Compound	Symmetry	Case	Theory	Computed lowest direct band-gap energy E_dir [eV]
CaZnSbH	R-3m	(11-20) surface, 4.3 Å film	GGA-PBEsol	1.611
AgSnInSe3(110) surface	Cmcm	11.3 Å film	GGA-PBEsol	0.727